Relaxed structures from a DFT study of amorphous Zr3Al; melt-quenched

They can include metastable forms, forms that only their symmetry keeps from distorting, and reference structures, such as a clean host or a free molecule. Many lattices were held, and may come from another functional. Learned potentials proposed many of the starting structures, and made any amorphous part.

A cell of the glass (35 Al and 105 Zr atoms), relaxed in PBEsol with its volume free:
140
Lattice="14.3027 0 0 0 14.3027 0 0 0 14.3027" pbc="T T T"
Zr 9.929 11.892 0.005
Zr 11.81 6.892 0.106
Al 12.307 9.944 0.142
Al 4.416 3.411 0.171
Al 5.536 0.236 0.323
Al 7.645 2.114 0.327
Zr 2.806 6.101 0.306
Al 3.027 9.292 0.298
Al 6.908 12.04 0.511
Zr 3.614 12.338 0.672
Zr 1.345 3.404 0.83
Zr 8.485 6.607 0.848
Zr 5.396 7.461 0.752
Zr 13.337 1.495 1.006
Al 0.056 5.918 1.183
Al 10.058 9.095 1.271
Zr 0.64 10.749 1.346
Zr 2.966 0.974 1.439
Zr 12.133 13.182 1.357
Al 6.338 4.984 1.962
Zr 8.388 0.051 2.149
Zr 5.09 10.116 2.279
Al 10.904 1.596 2.536
Zr 5.698 2.218 2.472
Al 7.47 8.637 2.533
Zr 8.704 3.472 2.592
Zr 12.545 3.997 2.621
Al 10.634 6.019 2.592
Zr 13.043 7.997 2.608
Zr 3.644 4.501 2.687
Zr 2.12 7.954 2.694
Zr 0.481 13.628 2.681
Zr 8.564 11.242 2.838
Zr 5.723 13.188 2.775
Zr 11.807 10.79 2.92
Zr 2.561 11.836 3.539
Zr 0.958 5.223 3.746
Al 8.115 6.31 3.722
Zr 5.216 7.154 3.716
Zr 1.14 2.364 3.8
Al 10.703 13.38 3.911
Al 0.367 10.02 4.005
Zr 10.003 8.509 4.061
Zr 3.668 0.165 4.332
Zr 12.827 1.155 4.527
Zr 6.535 1.108 4.879
Zr 6.531 4.271 4.897
Zr 9.532 1.679 4.973
Zr 5.251 11.521 4.988
Zr 8.015 13.103 5.044
Zr 10.084 4.598 5.087
Zr 13.266 12.296 5.117
Zr 3.871 2.969 5.151
Zr 12.12 6.513 5.19
Zr 3.094 9.345 5.19
Al 13.316 3.891 5.334
Zr 7.395 9.468 5.29
Zr 0.469 7.563 5.378
Al 1.045 14.211 5.393
Al 12.457 9.452 5.461
Zr 3.052 6.078 5.622
Zr 10.255 11.271 5.877
Al 2.844 12.454 6.394
Zr 7.9 6.582 6.588
Zr 5.128 7.77 6.74
Zr 11.38 14.106 6.718
Zr 0.728 10.54 6.975
Zr 11.436 2.828 7.091
Zr 10.098 8.564 7.138
Zr 2.974 0.969 7.29
Zr 0.092 2.056 7.271
Al 5.674 2.218 7.294
Zr 5.498 13.545 7.334
Zr 8.263 0.645 7.422
Al 2.391 3.863 7.354
Zr 14.299 5.416 7.518
Zr 4.643 10.437 7.595
Zr 7.812 11.734 7.595
Zr 8.285 3.856 7.653
Zr 5.27 5.019 7.677
Al 13.232 8.177 7.731
Zr 2.116 8.277 7.93
Zr 0.046 13.295 7.916
Zr 11.008 5.738 8.03
Al 7.255 9.022 8.203
Zr 12.328 10.951 8.259
Zr 10.418 13.016 9.1
Zr 2.791 5.961 9.327
Zr 2.757 12.37 9.33
Zr 9.999 1.652 9.481
Zr 9.549 10.308 9.503
Zr 4.069 3.057 9.603
Zr 12.567 3.783 9.643
Zr 8.546 6.917 9.643
Zr 7.051 2.294 9.743
Zr 5.321 7.586 9.822
Zr 12.79 0.715 9.855
Al 1.619 0.852 9.86
Zr 1.017 3.7 9.863
Zr 11.353 8.157 9.918
Zr 5.9 11.318 9.884
Zr 4.606 0.277 9.978
Zr 14.273 6.944 10.15
Al 3.489 9.722 10.109
Zr 0.474 10 10.123
Zr 7.648 13.818 10.225
Al 6.581 4.947 10.364
Zr 9.572 4.365 10.542
Zr 0.237 12.867 10.982
Al 7.469 9.167 11.055
Zr 11.705 11.401 11.482
Al 10.233 14.061 11.701
Zr 12.033 5.754 11.789
Zr 4.198 5.109 11.923
Zr 2.703 7.82 11.916
Zr 8.409 11.659 11.942
Al 8.668 2.162 12.138
Zr 11.54 2.512 12.099
Al 12.854 8.643 12.088
Zr 2.684 2.821 12.229
Zr 5.685 1.848 12.292
Zr 0.148 1.916 12.343
Zr 5.473 12.763 12.321
Zr 6.527 7.01 12.417
Zr 2.595 11.207 12.382
Al 9.349 6.324 12.542
Zr 0.844 5.396 12.573
Zr 10.041 9.073 12.585
Zr 2.959 14.3 12.587
Zr 5.109 9.682 12.698
Al 12.607 14.085 12.846
Al 14.202 10.866 12.886
Al 7.882 14.105 13.299
Zr 7.088 4.473 13.359
Zr 0.488 8.193 13.969
Al 13.019 4.066 14.051
Zr 7.619 9.427 14.116
Zr 0.839 13.383 14.1
Zr 10.334 0.919 14.28
Zr 10.148 4.087 14.286

A cell of the glass (35 Al and 105 Zr atoms), relaxed in PBEsol with its volume free:
140
Lattice="14.3047 0 0 0 14.3047 0 0 0 14.3047" pbc="T T T"
Al 6.309 3.377 0.04
Zr 14.087 7.49 0.111
Al 7.926 9.111 0.115
Zr 13.287 4.055 0.18
Zr 13.598 10.731 0.228
Zr 11.063 8.785 0.384
Al 3.672 2.547 0.732
Al 5.029 9.444 0.725
Zr 4.012 12.189 0.746
Zr 6.426 6.466 0.767
Zr 1.687 4.94 1.084
Zr 2.048 9.74 1.127
Zr 8.639 1.781 1.235
Zr 11.722 0.996 1.262
Zr 0.743 1.933 1.31
Zr 9.479 11.167 1.426
Zr 9.2 6.863 1.508
Zr 10.872 3.702 2.121
Zr 1.142 12.726 2.051
Al 5.921 1.932 2.231
Zr 12.254 6.285 2.207
Zr 6.729 13.088 2.16
Zr 4.779 4.712 2.405
Zr 12.182 12.698 2.443
Zr 7.772 4.202 2.581
Zr 3.734 0.309 2.843
Zr 7.083 9.429 2.755
Zr 0.6 7.718 2.92
Zr 12.864 9.886 2.901
Zr 4.075 7.914 2.98
Al 9.438 13.569 2.952
Al 10.108 8.971 3.055
Al 2.552 3.015 3.197
Zr 4.555 11.297 3.361
Zr 14.103 3.879 3.469
Zr 13.873 0.738 3.55
Al 2.513 5.698 3.671
Zr 6.907 6.616 3.869
Al 9.792 5.883 4.052
Zr 1.566 10.489 4.108
Zr 7.819 1.41 4.18
Zr 11.122 1.05 4.396
Al 9.537 3.469 4.715
Al 1.988 13.231 4.701
Zr 4.817 2.686 4.835
Zr 11.82 7.588 4.8
Zr 10.713 11.218 4.79
Zr 7.476 11.464 4.846
Al 5.843 13.773 4.87
Zr 0.428 6.239 5.411
Zr 8.738 8.617 5.418
Zr 5.586 9.081 5.398
Zr 13.563 12.662 5.412
Zr 1.6 1.561 5.479
Zr 12.069 4.244 5.499
Al 2.385 4.178 5.733
Zr 4.509 5.969 5.719
Zr 13.544 9.421 5.746
Zr 8.957 13.856 5.931
Zr 7.09 4.176 5.994
Zr 2.71 8.386 5.96
Zr 3.977 11.664 5.958
Al 4.017 0.386 6.406
Zr 13.132 1.296 6.684
Al 7.005 6.865 6.813
Zr 9.765 5.78 6.966
Zr 6.513 1.596 7.148
Zr 9.894 2.245 7.158
Al 12.55 6.596 7.358
Zr 9.169 11.48 7.402
Zr 0.201 3.973 7.465
Zr 10.654 8.777 7.508
Al 12.148 11.259 7.471
Zr 0.897 10.699 7.578
Zr 2.059 13.196 7.625
Al 0.597 7.821 7.664
Zr 6.111 12.764 7.664
Zr 7.025 9.653 7.847
Zr 3.717 2.936 7.856
Al 4.817 7.739 8.142
Zr 11.104 13.984 8.149
Zr 2.587 5.826 8.317
Al 1.251 1.394 8.452
Zr 3.897 10.386 8.467
Al 5.543 5.148 8.56
Zr 11.697 4.221 8.691
Zr 8.166 3.841 8.908
Zr 13.772 13.229 8.909
Zr 8.187 0.392 8.973
Zr 4.031 0.161 9.478
Al 14.153 6.135 9.524
Zr 13.141 9.226 9.464
Zr 7.849 6.805 9.56
Zr 13.056 1.884 9.669
Al 5.987 2.316 9.924
Zr 1.999 8.535 9.906
Zr 11.112 6.856 10.006
Zr 9.322 9.343 10.013
Zr 7.972 11.974 10.001
Zr 11.09 11.724 10.129
Al 10.227 2.018 10.159
Zr 1.276 3.597 10.206
Zr 2.092 11.726 10.342
Al 3.953 4.188 10.549
Zr 6.238 9.334 10.484
Al 5.1 11.928 10.455
Zr 4.158 7.026 10.936
Zr 1.235 0.214 11.245
Zr 9.658 4.579 11.277
Al 12.37 14.11 11.396
Zr 12.827 4.44 11.46
Zr 13.739 11.608 11.55
Al 9.614 13.962 11.463
Zr 6.562 14.076 11.471
Zr 6.597 4.89 11.609
Al 13.309 7.33 11.692
Zr 1.405 5.9 12.15
Zr 11.711 9.534 12.142
Zr 4.398 1.899 12.191
Zr 7.941 2.125 12.196
Zr 3.852 10.043 12.339
Al 3.886 13.261 12.277
Zr 8.96 7.323 12.468
Zr 0.992 9.185 12.502
Zr 9.057 10.96 12.521
Al 13.487 1.89 12.6
Zr 5.972 7.829 12.799
Zr 1.681 2.914 13.01
Zr 10.751 2.093 13.119
Zr 4.145 4.903 13.311
Zr 6.372 11.474 13.313
Al 1.679 11.964 13.327
Zr 11.349 6.01 13.501
Zr 11.359 12.493 13.534
Al 8.802 4.463 14.035
Zr 3.08 7.42 14.145
Zr 13.932 13.855 14.073
Al 2.589 0.241 14.224
Zr 5.724 0.284 14.242
Zr 8.819 13.724 14.207

A cell of the glass (35 Al and 105 Zr atoms), relaxed in PBEsol with its volume free:
140
Lattice="14.3014 0 0 0 14.3014 0 0 0 14.3014" pbc="T T T"
Zr 4.788 0.943 0.33
Zr 9.985 13.256 0.267
Zr 1.039 13.786 0.309
Zr 12.297 3.881 0.625
Zr 11.152 10.225 0.645
Zr 7.744 8.083 0.689
Zr 0.038 10.544 0.824
Zr 5.643 10.49 0.751
Zr 4.121 3.93 0.919
Zr 8.047 1.075 1.202
Zr 9.396 4.101 1.344
Zr 1.201 4.461 1.343
Zr 10.695 6.763 1.382
Al 3.832 12.809 1.474
Zr 1.388 7.474 1.668
Al 8.508 10.827 1.737
Zr 2.855 10.06 1.859
Zr 2.469 1.518 2.011
Zr 4.537 7.483 1.983
Zr 6.769 13.062 2.032
Zr 12.714 13.266 1.952
Zr 10.789 1.404 2.318
Zr 6.544 5.246 2.333
Zr 13.805 1.762 2.534
Al 13.327 5.846 2.473
Al 12.971 8.478 2.615
Zr 5.562 2.117 2.984
Zr 1.188 12.595 2.961
Zr 7.06 8.778 3.263
Zr 9.815 12.983 3.307
Zr 10.201 9.238 3.426
Zr 12.407 11.096 3.396
Zr 3.431 5.279 3.516
Zr 8.305 2.929 3.634
Zr 11.371 4.008 3.677
Zr 8.846 6.139 3.797
Zr 4.904 10.771 3.912
Zr 0.907 9.798 4.039
Zr 4.33 13.899 4.044
Zr 0.64 3.992 4.298
Al 11.572 6.813 4.3
Zr 7.583 0.231 4.726
Zr 3.165 2.486 4.725
Zr 7.669 11.529 4.693
Zr 1 0.527 4.869
Zr 5.63 6.757 4.928
Zr 0.581 6.869 4.866
Zr 12.356 13.665 4.903
Zr 3.234 8.337 4.966
Al 10.278 1.514 5.186
Al 2.741 11.832 5.2
Al 12.958 2.183 5.359
Zr 12.626 9.085 5.602
Zr 8.793 8.801 5.664
Al 10.502 11.299 5.67
Zr 6.227 3.919 5.765
Al 9.518 4.104 5.852
Al 5.412 1.108 6.249
Zr 12.977 4.967 6.248
Zr 0.197 11.719 6.167
Zr 3.321 5.101 6.411
Al 7.862 6.276 6.433
Zr 5.963 9.195 6.583
Zr 5.34 12.259 6.696
Al 0.922 8.975 6.853
Zr 10.661 6.4 7.028
Zr 2.745 13.969 7.101
Zr 13.712 0.024 7.286
Zr 8.233 1.933 7.251
Zr 0.697 2.796 7.443
Zr 10.509 14.022 7.419
Al 3.475 2.457 7.507
Al 7.698 13.491 7.481
Al 10.699 9.158 7.599
Zr 11.336 2.83 7.736
Zr 3.13 10.574 7.736
Al 0.916 5.749 7.788
Zr 8.472 10.871 7.88
Zr 12.311 11.459 7.919
Zr 3.124 7.66 8.139
Zr 5.689 6.109 8.336
Zr 13.07 7.651 8.332
Zr 8.565 4.535 8.448
Zr 8.319 7.976 8.647
Al 5.066 0.2 8.728
Zr 5.812 3.105 8.936
Zr 1.013 12.519 9.125
Zr 5.542 9.242 9.427
Zr 12.952 4.918 9.46
Zr 12.825 0.954 9.609
Zr 2.966 4.423 9.588
Zr 0.083 9.694 9.707
Al 7.455 0.615 9.756
Zr 2.462 1.122 9.83
Zr 6.53 12.193 9.894
Al 9.98 1.426 9.992
Al 10.632 6.755 9.976
Zr 9.562 12.76 10.007
Zr 11.093 9.732 10.225
Zr 3.752 12.525 10.314
Al 10.392 4.025 10.442
Al 0.59 3.065 10.49
Zr 1.236 6.752 10.481
Zr 12.663 12.325 10.541
Al 8.274 10.007 10.631
Zr 7.899 5.942 10.689
Al 4.213 6.977 10.783
Zr 2.858 9.619 10.767
Zr 7.824 3.01 11.244
Al 12.884 7.458 11.288
Zr 5.243 1.281 11.466
Zr 5.242 4.466 11.706
Zr 0.059 0.401 11.916
Zr 12.441 2.782 11.887
Al 11.221 0.031 11.978
Al 5.329 10.607 12.008
Zr 0.955 11.829 11.963
Zr 6.694 8.068 12.157
Zr 8.18 0.101 12.415
Al 10.576 11.493 12.374
Al 12.901 9.958 12.522
Al 2.951 14.185 12.527
Zr 9.895 8.261 12.602
Zr 2.643 2.813 12.672
Zr 0 4.998 12.669
Zr 11.194 5.425 12.71
Zr 1.145 8.617 12.966
Zr 2.738 5.909 13.239
Zr 7.998 11.036 13.221
Zr 9.94 2.321 13.325
Zr 5.692 13.023 13.291
Zr 8.317 5.653 13.396
Zr 2.942 11.335 13.523
Al 12.821 12.538 13.512
Zr 4.019 8.513 13.584
Al 5.636 6.088 14.035
Al 0.314 2.313 14.111
Zr 6.771 3.217 14.125
Al 12.414 0.929 14.246
Zr 13.058 7.422 14.196
